Task: estimate the r2SCAN+rVV10 result for a freestanding ZrO2 membrane with (112) faces and 8 cation layers, derived from the tetragonal P42/nmc polymorph (planes indexed using lattice constants 3.6, 3.6, 5.2 Å, surface oxygen replaced by NH, 1 on each face of the 37 Å² cell) (remark: not checked against measurements; sensitive to the arrangement of H; the k-mesh can miss a band edge).
Answer: electron affinity averaged over both surfaces 1.95 eV and calculated E_g (counting any surface states) 3.96 eV

Q: What does HSE06 on r2SCAN+rVV10 geometries give for a slab model of the orthorhombic Pca21 Hf0.5Zr0.5O2 (001) surface (free-standing, 4 cation layers) (spontaneous polarization along c, Hf and Zr on alternating atomic planes, 1 × 2 lateral cell, positive face gains and negative face loses 1 O²⁻ per 53 Å²) (remark: not checked against measurements; it may have no barrier to the lower form; only metastable; the k-mesh can miss a band edge)?
A: The electron affinity E_vac − E_C (bulk E_C, surface with positive bound polarization charge) is 2.72 eV and the bulk-referenced electron affinity (negative polarization face) is 2.97 eV.